Ga2Al2N3As [Cm] (+1.5% [001] uniaxial strain, lateral dimensions fixed) was studied in DFT (PBE), where its mean distance to the nearest neighbour equals 2.019 Å, its shortest distance from As to its first shell of neighbours equals 2.307 Å and its longest distance from As to its first shell of neighbours equals 2.313 Å.
Within DFT (PBE), an ultrathin sheet of tin monoselenide (biaxial strain ε_∥ = +1.2%) is found to have a mean distance to the nearest neighbour of 2.718 Å, a height between the outermost atoms of 2.748 Å, a shortest distance from Sn to its first shell of neighbours of 2.718 Å and a longest distance from Sn to its first shell of neighbours of 3.318 Å.
GeSi2 [Cm] (+1.6% [010] uniaxial strain, lateral dimensions fixed) was studied in DFT (PBE), where its mean distance to the nearest neighbour equals 2.388 Å, its shortest distance from Ge to its first shell of neighbours equals 2.428 Å and its longest distance from Ge to its first shell of neighbours equals 2.497 Å.
Within DFT (PBEsol), AgGaSeTe [P4mm] (keeping the InGaSeTe lattice) is found to have a mean distance to the nearest neighbour of 2.883 Å and a mean distance from the Ag site to its 13 nearest neighbours of 3.236 Å.
WMo2Si6 [C222] (+1.6% uniaxial strain along [010], other dimensions held) was studied in DFT (PBEsol), where its mean distance to the nearest neighbour equals 2.562 Å, its shortest distance from Mo to its first shell of neighbours equals 2.570 Å and its longest distance from Mo to its first shell of neighbours equals 2.678 Å.
Rb2PbSeSO6 [R-3m] (keeping the Rb2CdSeSO6 lattice) was studied in r2SCAN meta-GGA, where its mean distance to the nearest neighbour equals 1.913 Å and its mean distance from the Pb site to its 6 nearest neighbours equals 2.502 Å.
Within DFT (PBE), Au2PbGeSe4 [I-4] (keeping the Ag2PbGeSe4 lattice) is found to have a mean distance to the nearest neighbour of 2.580 Å and a mean distance from the Au site to its 4 nearest neighbours of 2.664 Å.
A sheet of GeSe (-0.8% biaxial strain in its plane) was studied in DFT (PBEsol), where its mean distance to the nearest neighbour equals 2.505 Å, its height between the outermost atoms equals 2.661 Å, its shortest distance from Ge to its first shell of neighbours equals 2.505 Å and its longest distance from Ge to its first shell of neighbours equals 2.664 Å.
Within DFT (PBE), the barium aluminum zirconium oxide BaAl2ZrO6 [I-42m] (keeping the SrAl2ZrO6 lattice) is found to have a mean distance to the nearest neighbour of 2.000 Å and a mean distance from the Ba site to its 20 nearest neighbours of 2.901 Å.
the gallium scandium nitride GaScN2 [R3m] (keeping the GaAlN2 lattice) was studied in DFT (PBEsol), where its mean distance to the nearest neighbour equals 1.886 Å and its mean distance from the Sc site to its 4 nearest neighbours equals 1.962 Å.
Within DFT (PBE), Pt3Au5 intermetallic [P4mm] (keeping the Ni3Au5 lattice) is found to have a mean distance to the nearest neighbour of 2.721 Å and a mean distance from the Pt site to its first shell of neighbours of 2.818 Å.
RuRhAl2 intermetallic [P4/mmm] (+2% [110] uniaxial strain, lateral dimensions fixed) was studied in DFT (PBE), where its mean distance to the nearest neighbour equals 2.588 Å, its shortest distance from Rh to its first shell of neighbours equals 2.622 Å and its longest distance from Rh to its first shell of neighbours equals 2.656 Å.
Hg3SeTe2 [P3m1] (keeping the Cd3SeTe2 lattice) was studied in DFT (PBE), where its mean distance to the nearest neighbour equals 2.775 Å and its mean distance from the Hg site to its 4 nearest neighbours equals 2.807 Å.
Within DFT (PBEsol), the calcium titanium manganese oxide Ca2TiMnO6 [Fm-3m] (keeping the Sr2TiMnO6 lattice) is found to have a mean distance to the nearest neighbour of 2.057 Å and a mean distance from the Ca site to its 12 nearest neighbours of 2.710 Å.
Ge2SeTe [P21/m] (+1.2% shear strain between [010] and [100]) was studied in r2SCAN+rVV10, where its mean distance to the nearest neighbour equals 2.624 Å, its shortest distance from Te to its first shell of neighbours equals 2.789 Å and its longest distance from Te to its first shell of neighbours equals 3.404 Å.
Within DFT (PBEsol), the zirconium tantalum nitride ZrTaN2 [P-3m1] (keeping the ZrMoN2 lattice) is found to have a mean distance to the nearest neighbour of 2.205 Å and a mean distance from the Ta site to its 6 nearest neighbours of 2.175 Å.
PdAuSn8 intermetallic [C222] (+3% [010] uniaxial strain, lateral dimensions fixed) was studied in DFT-LDA, where its mean distance to the nearest neighbour equals 2.792 Å, its shortest distance from Pd to its first shell of neighbours equals 2.782 Å and its longest distance from Pd to its first shell of neighbours equals 2.787 Å.
Within DFT (PBEsol), Ru3Co intermetallic [R-3m] (keeping the Ru3Rh lattice) is found to have a mean distance to the nearest neighbour of 2.646 Å and a mean distance from the Co site to its 12 nearest neighbours of 2.652 Å.
Within DFT (PBE), WRu2 intermetallic [Fd-3m] (keeping the NbRu2 lattice) is found to have a mean distance to the nearest neighbour of 2.693 Å and a mean distance from the W site to its 16 nearest neighbours of 3.019 Å.
the tungsten rhenium oxide WReO6 [Cmmm] (keeping the WMoO6 lattice) was studied in r2SCAN meta-GGA, where its mean distance to the nearest neighbour equals 1.892 Å and its mean distance from the Re site to its 6 nearest neighbours equals 1.890 Å.
Within DFT (PBEsol), the copper magnesium cadmium arsenide Cu3Mg2CdAs4 [P-42m] (keeping the Cu3Mg2CdP4 lattice) is found to have a mean distance to the nearest neighbour of 2.405 Å and a mean distance from the As site to its 6 nearest neighbours of 2.467 Å.
Within r2SCAN meta-GGA, the scandium indium phosphide Sc2InP3 [P-6m2] (keeping the Sc2GaP3 lattice) is found to have a mean distance to the nearest neighbour of 2.626 Å and a mean distance from the In site to its 6 nearest neighbours of 2.697 Å.
An ultrathin sheet of diindium tritelluride was studied in DFT (PBEsol), where its mean distance to the nearest neighbour equals 2.912 Å, its height between the outermost atoms equals 6.998 Å, its lattice constant a equals 4.190 Å and its mean distance from the In site to its 6 nearest neighbours equals 2.991 Å.
Within DFT (PBEsol), an ultrathin sheet of GeBiSbSe4 is found to have a mean distance to the nearest neighbour of 2.775 Å, a height between the outermost atoms of 10.37 Å, a lattice constant a of 3.985 Å and a mean distance from the Se site to its first shell of neighbours of 2.886 Å.